α-cristobalite SiO2(101) with 2.4 OSiMe3 and 2.4 OH per nm², reaction O-H* + ZnEt2 → O-ZnEt* + C2H6 (first ligand exchange), 1.63 nm² cell | transition-state theory on rev-vdW-DF2//r²SCAN+rVV10 (remark: r2SCAN+rVV10 missed its lab check on barriers) | log10 of the rate of crossing the barrier in s⁻¹ (from the gas at 1 Torr, per free site, 100 °C) -4.0 | log10 of the rate of crossing the barrier in s⁻¹ (from the gas at 1 Torr, per free site, 200 °C) -3.3 | log10 of the rate of crossing the barrier in s⁻¹ (from the gas at 1 Torr, per free site, 300 °C) -2.9 | log10 of the rate of crossing the barrier in s⁻¹ (from the gas at 1 Torr, per free site, 400 °C) -2.5 | log10 of the rate constant of crossing the barrier in s⁻¹ (from the adsorbed state, 100 °C) 1.6 | log10 of the rate constant of crossing the barrier in s⁻¹ (from the adsorbed state, 200 °C) 3.8
Ge(110), with one F on each top Ge atom, etch step (*Ge)(*GeF)2GeF + MeOH(g) → (*Ge)(*GeF)2Ge(OCH3) + HF(g) (MeOH replacing F), 1.36 nm² cell | transition-state theory on rev-vdW-DF2//r²SCAN+rVV10 (remark: r2SCAN+rVV10 missed its lab check on barriers; the products lie above the transition state) | log10 of the rate of crossing the barrier in s⁻¹ (from the gas at 1 Torr, per free site, 25 °C) 3.4 | log10 of the rate of crossing the barrier in s⁻¹ (from the gas at 1 Torr, per free site, 250 °C) 2.3 | log10 of the rate of crossing the barrier in s⁻¹ (from the gas at 1 Torr, per free site, 600 °C) 1.9 | log10 of the rate constant of crossing the barrier in s⁻¹ (from the adsorbed state, 25 °C) 4.8 | log10 of the rate constant of crossing the barrier in s⁻¹ (from the adsorbed state, 250 °C) 7.9 | log10 of the rate constant of crossing the barrier in s⁻¹ (from the adsorbed state, 600 °C) 9.6